Simulation summary

Crystal & Theory & Remark & Result \\
\hline
the reaction CCC(C)O* → CCO* + C2* on Mo(321) & harmonic transition-state theory on rev-vdW-DF2 & this method missed its lab check on barriers & lg(k_fwd/s⁻¹) at 200 °C 10.9; lg(k_fwd/s⁻¹) at 300 °C 11.3; lg(k_fwd/s⁻¹) at 400 °C 11.6; 300 °C reverse rate constant per site at unit coverages, log10(k/s⁻¹) 6.2 \\
loss of one H atom from adsorbed CH2CH to the Ru(10-11) surface, leaving CH2C* and H* & harmonic transition-state theory on r²SCAN+rVV10//rev-vdW-DF2 & the same calculation in rev-vdW-DF2 missed its lab check on barriers & lg(k_fwd/s⁻¹) at 200 °C 12.2; lg(k_fwd/s⁻¹) at 300 °C 12.4; lg(k_fwd/s⁻¹) at 400 °C 12.5; 300 °C reverse rate constant per site at unit coverages, log10(k/s⁻¹) 5.3 \\
loss of one H atom from adsorbed CHCHCHC to the Rh(211) surface, leaving CCHCHC* and H* & harmonic transition-state theory on RPBE//rev-vdW-DF2 & - & lg(k_fwd/s⁻¹) at 200 °C 7.7; lg(k_fwd/s⁻¹) at 300 °C 8.7; lg(k_fwd/s⁻¹) at 400 °C 9.4; 300 °C reverse rate constant per site at unit coverages, log10(k/s⁻¹) 7.5 \\
dissociation of adsorbed SiI into adsorbed I and adsorbed Si on the Si-terminated NbSi2(10-12) surface & harmonic transition-state theory on rev-vdW-DF2 & this method missed its lab check on barriers; a pose with a barely broken bond is lower; the saddle is mainly another motion than the bond's breaking & lg(k_fwd/s⁻¹) at 200 °C 7.9; lg(k_fwd/s⁻¹) at 300 °C 8.6; lg(k_fwd/s⁻¹) at 400 °C 9.2 \\
loss of one H atom from adsorbed H2O to the Ir(111) surface, leaving OH* and H* & harmonic transition-state theory on RPBE//rev-vdW-DF2 & - & lg(k_fwd/s⁻¹) at 200 °C 4.4; lg(k_fwd/s⁻¹) at 300 °C 5.7; lg(k_fwd/s⁻¹) at 400 °C 6.6; 300 °C reverse rate constant per site at unit coverages, log10(k/s⁻¹) 9.3; base-10 logarithm of the reactive sticking coefficient at 300 °C -9.1 \\
dissociation step Mo(NH)(CO)3(ad) → Mo(CO)3(ad) + NH(ad) on β-Mo2N(001) with mixed Mo/N termination & harmonic transition-state theory on rev-vdW-DF2 & this method missed its lab check on barriers & lg(k_fwd/s⁻¹) at 200 °C 6.7; lg(k_fwd/s⁻¹) at 300 °C 7.8; lg(k_fwd/s⁻¹) at 400 °C 8.7; 300 °C reverse rate constant per site at unit coverages, log10(k/s⁻¹) 8.9 \\